Relaxed structures from a DFT study of SiHCl3 adsorbed on hydroxylated hexagonal La2O3(0001), with 10.0 OH per nm²

They can include metastable forms and reference structures, such as a clean host or a free molecule. Learned potentials proposed many of the starting structures, and made any amorphous part.

A slab (Cl3H13La36O60Si), relaxed in r2SCAN+rVV10 with the first 45 atoms held:
113
Lattice="11.7859 0 0 -5.893 10.2069 0 0 0 33" pbc="T T F"
O 1.963 1.134 5
O 5.891 1.134 5
O 9.82 1.134 5
O -0.001 4.536 5
O 3.927 4.536 5
O 7.856 4.536 5
O -1.966 7.938 5
O 1.963 7.938 5
O 5.891 7.938 5
La -0.001 2.267 5.603
La 3.928 2.267 5.603
La 7.856 2.267 5.603
La -1.965 5.67 5.603
La 1.963 5.67 5.603
La 5.892 5.67 5.603
La -3.93 9.072 5.603
La -0.001 9.072 5.603
La 3.928 9.072 5.603
O 3.926 0 7.106
O 7.855 0 7.106
O 11.784 0 7.106
O 1.962 3.402 7.106
O 5.891 3.402 7.106
O 9.82 3.402 7.106
O -0.002 6.805 7.106
O 3.926 6.805 7.106
O 7.855 6.805 7.106
La 1.96 1.131 8.585
La 5.888 1.131 8.585
La 9.817 1.131 8.585
La -0.005 4.533 8.585
La 3.924 4.533 8.585
La 7.853 4.533 8.585
La -1.969 7.936 8.585
La 1.96 7.936 8.585
La 5.888 7.936 8.585
O -0.004 2.265 9.241
O 3.924 2.265 9.241
O 7.853 2.265 9.241
O -1.968 5.668 9.241
O 1.96 5.668 9.241
O 5.889 5.668 9.241
O -3.933 9.07 9.241
O -0.004 9.07 9.241
O 3.924 9.07 9.241
O 5.889 1.049 11.011
O 1.894 1.177 11.041
O 9.883 1.178 11.041
O 5.888 7.93 10.96
O 3.995 4.55 11.086
O 7.783 4.551 11.086
O -0.005 4.571 11.235
O -1.929 7.894 11.152
O 1.919 7.894 11.152
La -0.005 9.08 11.648
La 3.916 2.206 11.704
La 7.861 2.206 11.704
La -2.07 5.626 11.744
La 2.062 5.626 11.744
La 5.888 5.776 11.722
La -0.004 2.262 11.783
La -3.991 9.107 11.759
La 3.982 9.107 11.759
O 5.889 2.672 13.284
O -4.043 7.199 13.287
O 4.033 7.196 13.285
O 5.886 9.795 13.284
O 2.612 3.237 13.381
O 9.166 3.237 13.38
O 3.521 0.173 13.452
O 8.255 0.172 13.453
H 5.889 3.56 13.72
O -0.005 8.793 14.008
O -1.685 5.848 14.103
O 1.675 5.848 14.102
O -0.003 2.435 14.202
O 5.889 5.162 14.234
La 5.887 7.767 14.7
La 9.74 1.443 14.85
La -2.036 8.002 14.818
La 2.026 8.001 14.818
La 5.889 0.814 14.926
La 2.041 1.444 14.853
La 3.699 4.691 14.903
La 8.079 4.691 14.904
La -0.004 4.65 15.182
O 4.292 2.453 15.801
O 7.487 2.451 15.799
O -3.883 6.807 16.162
O 3.873 6.807 16.162
O -0.003 6.985 16.194
O -4.671 9.555 16.208
O 4.657 9.557 16.214
O 1.888 3.674 16.35
H -0.005 1.342 16.412
O -1.896 3.67 16.351
O -1.829 9.861 16.361
O 1.824 9.86 16.365
H 4.057 2.34 16.73
H 7.721 2.338 16.727
H -3.844 9.401 16.694
H 3.824 9.414 16.692
H 4.048 6.978 17.094
H 7.725 6.977 17.095
H -0.005 7.252 17.118
H -1.868 3.292 17.239
H 1.862 3.295 17.238
Si -0.005 0.086 17.262
H 1.814 10.048 17.309
H -1.837 10.06 17.303
Cl 1.677 1.109 18.415
Cl 10.12 1.107 18.431
Cl 5.895 8.559 18.602

A slab (Cl3H13La36O60Si), relaxed in r2SCAN+rVV10 with the first 45 atoms held:
113
Lattice="11.7859 0 0 -5.893 10.2069 0 0 0 33" pbc="T T F"
O 1.963 1.134 5
O 5.891 1.134 5
O 9.82 1.134 5
O -0.001 4.536 5
O 3.927 4.536 5
O 7.856 4.536 5
O -1.966 7.938 5
O 1.963 7.938 5
O 5.891 7.938 5
La -0.001 2.267 5.603
La 3.928 2.267 5.603
La 7.856 2.267 5.603
La -1.965 5.67 5.603
La 1.963 5.67 5.603
La 5.892 5.67 5.603
La -3.93 9.072 5.603
La -0.001 9.072 5.603
La 3.928 9.072 5.603
O 3.926 0 7.106
O 7.855 0 7.106
O 11.784 0 7.106
O 1.962 3.402 7.106
O 5.891 3.402 7.106
O 9.82 3.402 7.106
O -0.002 6.805 7.106
O 3.926 6.805 7.106
O 7.855 6.805 7.106
La 1.96 1.131 8.585
La 5.888 1.131 8.585
La 9.817 1.131 8.585
La -0.005 4.533 8.585
La 3.924 4.533 8.585
La 7.853 4.533 8.585
La -1.969 7.936 8.585
La 1.96 7.936 8.585
La 5.888 7.936 8.585
O -0.004 2.265 9.241
O 3.924 2.265 9.241
O 7.853 2.265 9.241
O -1.968 5.668 9.241
O 1.96 5.668 9.241
O 5.889 5.668 9.241
O -3.933 9.07 9.241
O -0.004 9.07 9.241
O 3.924 9.07 9.241
O 5.888 1.053 11.017
O 1.888 1.179 11.04
O 9.889 1.179 11.039
O 5.889 7.927 10.954
O 3.993 4.549 11.092
O 7.785 4.549 11.093
O -1.926 7.9 11.149
O 1.918 7.9 11.15
O -0.005 4.554 11.229
La -0.004 9.083 11.643
La 3.904 2.208 11.709
La 7.873 2.207 11.709
La -2.059 5.628 11.73
La 2.051 5.627 11.73
La 5.889 5.777 11.716
La -0.005 2.253 11.813
La -3.997 9.111 11.759
La 3.989 9.11 11.759
O 5.89 9.79 13.245
O 5.888 2.69 13.271
O -4.036 7.193 13.285
O 4.031 7.191 13.283
O 2.559 3.24 13.365
O 9.218 3.235 13.366
O 3.506 0.189 13.479
O 8.274 0.186 13.477
H 5.891 3.567 13.727
O -0.003 8.833 14.01
O -1.646 5.874 14.07
O 1.639 5.875 14.069
O 5.891 5.189 14.23
O -0.004 2.394 14.296
La 5.892 7.769 14.704
La 3.69 4.733 14.849
La -2.034 8.022 14.801
La 2.027 8.023 14.8
La 5.886 0.838 14.927
La 2.044 1.461 14.897
La 9.731 1.457 14.898
La 8.09 4.73 14.851
La -0.003 4.662 15.175
O 4.299 2.498 15.761
O 7.473 2.499 15.76
O -3.823 6.809 16.134
O 3.821 6.817 16.133
O -0.002 7.011 16.193
O -4.666 9.592 16.199
O 4.685 9.6 16.208
O -1.968 3.783 16.359
O 1.965 3.802 16.362
O -1.869 9.922 16.36
O 1.87 9.927 16.357
H -3.791 9.479 16.617
H 3.815 9.471 16.631
H 4.118 2.434 16.704
H 7.655 2.432 16.704
H -3.956 6.98 17.073
H 3.948 6.979 17.074
H -0.004 7.213 17.134
H -1.844 3.501 17.271
H 1.839 3.513 17.271
H -1.821 9.908 17.323
H 1.827 9.91 17.32
H 5.899 7.949 17.436
Si 5.906 9.454 17.515
Cl 0.026 1.603 17.553
Cl -4.244 9.42 18.991
Cl 4.283 9.437 19.003

A slab (Cl3H13La36O60Si), relaxed in r2SCAN+rVV10 with the first 45 atoms held:
113
Lattice="11.7859 0 0 -5.893 10.2069 0 0 0 33" pbc="T T F"
O 1.963 1.134 5
O 5.891 1.134 5
O 9.82 1.134 5
O -0.001 4.536 5
O 3.927 4.536 5
O 7.856 4.536 5
O -1.966 7.938 5
O 1.963 7.938 5
O 5.891 7.938 5
La -0.001 2.267 5.603
La 3.928 2.267 5.603
La 7.856 2.267 5.603
La -1.965 5.67 5.603
La 1.963 5.67 5.603
La 5.892 5.67 5.603
La -3.93 9.072 5.603
La -0.001 9.072 5.603
La 3.928 9.072 5.603
O 3.926 0 7.106
O 7.855 0 7.106
O 11.784 0 7.106
O 1.962 3.402 7.106
O 5.891 3.402 7.106
O 9.82 3.402 7.106
O -0.002 6.805 7.106
O 3.926 6.805 7.106
O 7.855 6.805 7.106
La 1.96 1.131 8.585
La 5.888 1.131 8.585
La 9.817 1.131 8.585
La -0.005 4.533 8.585
La 3.924 4.533 8.585
La 7.853 4.533 8.585
La -1.969 7.936 8.585
La 1.96 7.936 8.585
La 5.888 7.936 8.585
O -0.004 2.265 9.241
O 3.924 2.265 9.241
O 7.853 2.265 9.241
O -1.968 5.668 9.241
O 1.96 5.668 9.241
O 5.889 5.668 9.241
O -3.933 9.07 9.241
O -0.004 9.07 9.241
O 3.924 9.07 9.241
O 5.888 1.033 11.025
O 1.893 1.163 11.029
O 9.885 1.174 11.047
O 5.884 7.932 10.96
O 3.977 4.577 11.091
O 7.784 4.574 11.075
O -1.913 7.882 11.124
O 1.929 7.913 11.143
O -0.006 4.561 11.242
La 3.899 2.223 11.662
La 7.869 2.229 11.682
La -2.056 5.626 11.742
La 5.884 5.777 11.72
La -3.971 9.092 11.738
La -0.01 9.064 11.672
La 0.002 2.246 11.814
La 2.036 5.636 11.754
La 3.998 9.111 11.754
O 5.867 2.804 13.144
O 2.423 3.239 13.24
O 6.002 9.888 13.185
O 9.206 3.278 13.331
O -4.013 7.189 13.327
O 4.037 7.287 13.315
O 3.651 0.144 13.4
O 8.106 0.298 13.502
H 5.888 3.663 13.64
O -1.649 5.901 14.104
O 1.721 5.867 14.146
O 0.028 8.732 14.081
O 5.86 5.195 14.195
O -0.096 2.376 14.364
La 5.91 0.847 14.683
La 1.949 1.349 14.711
La 5.896 7.818 14.734
La 3.685 4.605 14.822
La 8.067 4.735 14.809
La 9.651 1.482 14.927
La -2.068 8.015 14.88
La 2.1 8.003 14.951
La 0.005 4.654 15.178
O 4.119 2.257 15.504
O 7.431 2.479 15.69
O 4.23 9.413 15.744
O -4.142 9.414 15.818
O 3.949 6.594 16.173
O 1.855 3.587 16.345
O 7.918 6.678 16.263
O 0.007 6.945 16.298
O -1.922 3.744 16.351
H 4.356 2.32 16.462
H 7.119 2.481 16.612
H -4.038 9.142 16.735
H 4.231 9.242 16.693
O 1.373 9.77 16.704
O -1.279 9.672 16.805
H -0.341 9.398 16.934
H 3.906 6.677 17.13
H 2.205 3.398 17.221
H 9.548 3.574 17.242
H 7.923 6.61 17.222
H 0.027 6.993 17.259
H 4.556 0.274 17.368
Cl 5.364 2.148 18.177
Si 1.882 9.944 18.193
Cl 9.231 1.221 18.345
Cl 2.906 8.221 18.803
H 0.899 10.149 19.257

A slab (Cl3H13La36O60Si), relaxed in r2SCAN+rVV10 with the first 45 atoms held:
113
Lattice="11.7859 0 0 -5.893 10.2069 0 0 0 33" pbc="T T F"
O 1.963 1.134 5
O 5.891 1.134 5
O 9.82 1.134 5
O -0.001 4.536 5
O 3.927 4.536 5
O 7.856 4.536 5
O -1.966 7.938 5
O 1.963 7.938 5
O 5.891 7.938 5
La -0.001 2.267 5.603
La 3.928 2.267 5.603
La 7.856 2.267 5.603
La -1.965 5.67 5.603
La 1.963 5.67 5.603
La 5.892 5.67 5.603
La -3.93 9.072 5.603
La -0.001 9.072 5.603
La 3.928 9.072 5.603
O 3.926 0 7.106
O 7.855 0 7.106
O 11.784 0 7.106
O 1.962 3.402 7.106
O 5.891 3.402 7.106
O 9.82 3.402 7.106
O -0.002 6.805 7.106
O 3.926 6.805 7.106
O 7.855 6.805 7.106
La 1.96 1.131 8.585
La 5.888 1.131 8.585
La 9.817 1.131 8.585
La -0.005 4.533 8.585
La 3.924 4.533 8.585
La 7.853 4.533 8.585
La -1.969 7.936 8.585
La 1.96 7.936 8.585
La 5.888 7.936 8.585
O -0.004 2.265 9.241
O 3.924 2.265 9.241
O 7.853 2.265 9.241
O -1.968 5.668 9.241
O 1.96 5.668 9.241
O 5.889 5.668 9.241
O -3.933 9.07 9.241
O -0.004 9.07 9.241
O 3.924 9.07 9.241
O 5.884 1.081 11.042
O 1.901 1.167 11.021
O 9.877 1.163 11.028
O 5.894 7.877 10.959
O 3.974 4.578 11.086
O 7.809 4.586 11.092
O -1.915 7.908 11.106
O 1.91 7.915 11.114
O -0.012 4.537 11.306
La 3.889 2.242 11.697
La 7.882 2.239 11.691
La 2.028 5.656 11.738
La 5.884 5.731 11.725
La -3.976 9.099 11.722
La -0.005 9.097 11.662
La 3.983 9.093 11.718
La -0.002 2.191 11.833
La -2.039 5.661 11.752
O 5.894 2.955 13.136
O 5.902 9.799 13.075
O 2.443 3.27 13.348
O 9.319 3.268 13.342
O -3.951 7.221 13.349
O 3.971 7.192 13.321
O 8.125 0.243 13.391
O 3.616 0.255 13.398
H 5.881 3.736 13.739
O -0.044 8.719 14.02
O -1.645 5.899 14.133
O 1.59 5.916 14.065
O -0.005 2.164 14.363
O 5.889 5.321 14.372
La 5.905 7.869 14.632
La 5.879 0.876 14.72
La 8.129 4.74 14.826
La 3.631 4.775 14.815
La 2.058 8.098 14.834
La 2.132 1.37 14.899
La 9.646 1.383 14.889
La -0.002 4.473 14.924
La -2.075 8.072 14.904
O 4.315 2.578 15.618
O 7.447 2.55 15.645
O 4.197 9.322 15.646
O -4.245 9.306 15.744
O -1.841 3.539 16.284
O 1.82 3.576 16.323
O -1.597 10.122 16.311
O 1.537 10.072 16.32
O 3.219 6.484 16.51
H 4.257 2.344 16.55
H 7.534 2.293 16.569
O -3.359 6.444 16.612
H 4.221 9.157 16.596
H -4.136 9.193 16.696
Cl 0.045 6.956 16.838
H 2.471 6.37 17.111
H 4.49 7.034 17.121
H 1.161 9.734 17.139
H -1.894 3.741 17.224
O 5.409 7.458 17.245
H -1.428 9.838 17.213
H 1.904 3.698 17.272
H 5.865 6.936 17.911
Si -3.369 6.466 18.189
H 7.121 6.061 18.785
Cl -3.025 8.37 18.928
Cl -2.044 5.205 19.14

A slab (Cl3H13La36O60Si), relaxed in r2SCAN+rVV10 with the first 45 atoms held:
113
Lattice="11.7859 0 0 -5.893 10.2069 0 0 0 33" pbc="T T F"
O 1.963 1.134 5
O 5.891 1.134 5
O 9.82 1.134 5
O -0.001 4.536 5
O 3.927 4.536 5
O 7.856 4.536 5
O -1.966 7.938 5
O 1.963 7.938 5
O 5.891 7.938 5
La -0.001 2.267 5.603
La 3.928 2.267 5.603
La 7.856 2.267 5.603
La -1.965 5.67 5.603
La 1.963 5.67 5.603
La 5.892 5.67 5.603
La -3.93 9.072 5.603
La -0.001 9.072 5.603
La 3.928 9.072 5.603
O 3.926 0 7.106
O 7.855 0 7.106
O 11.784 0 7.106
O 1.962 3.402 7.106
O 5.891 3.402 7.106
O 9.82 3.402 7.106
O -0.002 6.805 7.106
O 3.926 6.805 7.106
O 7.855 6.805 7.106
La 1.96 1.131 8.585
La 5.888 1.131 8.585
La 9.817 1.131 8.585
La -0.005 4.533 8.585
La 3.924 4.533 8.585
La 7.853 4.533 8.585
La -1.969 7.936 8.585
La 1.96 7.936 8.585
La 5.888 7.936 8.585
O -0.004 2.265 9.241
O 3.924 2.265 9.241
O 7.853 2.265 9.241
O -1.968 5.668 9.241
O 1.96 5.668 9.241
O 5.889 5.668 9.241
O -3.933 9.07 9.241
O -0.004 9.07 9.241
O 3.924 9.07 9.241
O 5.89 1.024 11.036
O 1.909 1.167 11.028
O 9.865 1.17 11.029
O 5.885 7.948 10.968
O 3.981 4.576 11.087
O 7.777 4.568 11.075
O -1.924 7.878 11.143
O 1.934 7.899 11.142
O 0.013 4.579 11.234
La 3.914 2.214 11.671
La 7.861 2.222 11.68
La -2.057 5.608 11.747
La 5.888 5.789 11.725
La -0.007 9.047 11.67
La -3.98 9.1 11.744
La -0.012 2.241 11.77
La 2.058 5.639 11.772
La 3.987 9.114 11.764
O 5.856 2.783 13.224
O 5.962 10.012 13.172
O 2.588 3.208 13.336
O 9.196 3.245 13.304
O -4.045 7.173 13.296
O 4.062 7.27 13.307
O 3.681 0.152 13.418
O 8.108 0.265 13.49
H 5.891 3.685 13.656
O -1.649 5.838 14.116
O 0.047 8.692 14.073
O -0.039 2.52 14.21
O 5.869 5.16 14.22
O 1.781 5.83 14.192
La 5.935 0.804 14.641
La 1.883 1.319 14.718
La 8.088 4.651 14.838
La 5.884 7.739 14.763
La 9.797 1.446 14.851
La 3.709 4.542 14.893
La -2.083 7.971 14.857
La 2.094 7.982 15.002
La 0.031 4.666 15.227
O 7.476 2.38 15.689
O -4.093 9.277 15.651
O 4.117 9.344 15.709
O 4.139 1.929 15.951
O 3.99 6.552 16.21
O 7.89 6.58 16.248
O -1.938 3.683 16.329
O 0.025 6.936 16.324
O 2.013 3.628 16.379
H 7.585 2.323 16.645
H -4.229 9.38 16.601
H 4.398 9.467 16.626
H 3.797 2.379 16.733
O 1.19 9.814 16.743
H 4.192 0.304 16.765
O -1.467 9.557 16.813
H -0.496 9.52 16.976
H 1.642 3.139 17.126
Cl 0.13 1.23 17.228
H -1.858 3.338 17.224
H -3.842 6.714 17.197
H 3.929 6.725 17.153
H -0.002 7.049 17.279
Si 1.61 9.917 18.264
Cl 8.55 1.439 18.699
Cl 2.841 8.352 18.838
H 0.478 9.89 19.207

A slab (H12La36O60), relaxed in r2SCAN+rVV10 with the first 45 atoms held:
108
Lattice="11.7859 0 0 -5.893 10.2069 0 0 0 29" pbc="T T F"
O 1.963 1.134 5
O 5.891 1.134 5
O 9.82 1.134 5
O -0.001 4.536 5
O 3.927 4.536 5
O 7.856 4.536 5
O -1.966 7.938 5
O 1.963 7.938 5
O 5.891 7.938 5
La -0.001 2.267 5.603
La 3.928 2.267 5.603
La 7.856 2.267 5.603
La -1.965 5.67 5.603
La 1.963 5.67 5.603
La 5.892 5.67 5.603
La -3.93 9.072 5.603
La -0.001 9.072 5.603
La 3.928 9.072 5.603
O 3.926 0 7.106
O 7.855 0 7.106
O 11.784 0 7.106
O 1.962 3.402 7.106
O 5.891 3.402 7.106
O 9.82 3.402 7.106
O -0.002 6.805 7.106
O 3.926 6.805 7.106
O 7.855 6.805 7.106
La 1.96 1.131 8.585
La 5.888 1.131 8.585
La 9.817 1.131 8.585
La -0.005 4.533 8.585
La 3.924 4.533 8.585
La 7.853 4.533 8.585
La -1.969 7.936 8.585
La 1.96 7.936 8.585
La 5.888 7.936 8.585
O -0.004 2.265 9.241
O 3.924 2.265 9.241
O 7.853 2.265 9.241
O -1.968 5.668 9.241
O 1.96 5.668 9.241
O 5.889 5.668 9.241
O -3.933 9.07 9.241
O -0.004 9.07 9.241
O 3.924 9.07 9.241
O 5.871 7.915 10.932
O 5.876 1.063 11.037
O 1.916 1.169 11.013
O 9.871 1.162 11.026
O 7.769 4.544 11.055
O 3.962 4.563 11.103
O -1.874 7.892 11.101
O 1.949 7.931 11.149
O -0.011 4.567 11.42
La -0.004 2.214 11.746
La 3.902 2.24 11.685
La 7.862 2.242 11.714
La -3.94 9.056 11.679
La 0.002 9.085 11.699
La 4.018 9.102 11.716
La -2.13 5.661 11.792
La 2.053 5.663 11.767
La 5.901 5.767 11.752
O -4.021 7.028 13.072
O 5.836 2.807 13.23
O -5.623 9.751 13.189
O 2.342 3.262 13.311
O 4.023 7.275 13.308
O 3.635 0.135 13.397
O 8.146 0.244 13.409
O 9.258 3.329 13.358
H 5.857 3.654 13.744
O 0.045 8.654 14.089
O -0.182 2.112 14.226
O 1.66 5.889 14.179
O -1.619 5.957 14.183
O 5.777 5.23 14.324
La 1.906 1.248 14.666
La -0.051 4.382 14.681
La 6.006 7.833 14.696
La 5.842 0.778 14.811
La 2.215 8.106 14.769
La 3.598 4.632 14.91
La 8.055 4.808 14.944
La -2.178 8.08 14.88
La 9.515 1.422 14.954
O 4.34 9.392 15.627
O 4.08 2.274 15.709
O 7.347 2.549 15.792
O -3.811 6.755 16.015
O -4.14 9.519 15.959
O -1.778 3.623 16.305
O 1.657 3.558 16.268
O 1.698 9.977 16.336
O 3.523 6.548 16.44
O -1.141 9.597 16.529
H 4.246 9.189 16.565
H 3.909 2.229 16.655
H 7.411 2.288 16.718
H -4.34 9.047 16.774
H 1.032 9.785 17.009
H 6.805 7.034 17.089
H -1.837 9.894 17.121
H 1.525 3.454 17.213
H -1.825 3.717 17.259
H 3.101 6.505 17.303
H 5.202 6.967 17.292
O 5.988 7.528 17.425
